Computed values

DFT (LDA) run on MgCd2ZnTe3S in Cm, No. 8 (remark: doubtful: it includes the strain energy of another functional's geometry) finished: ΔH_mix relative to MgCd2ZnTe4 (P-42m) and MgCd2ZnS4 (P-42m) = 28.91 meV atom⁻¹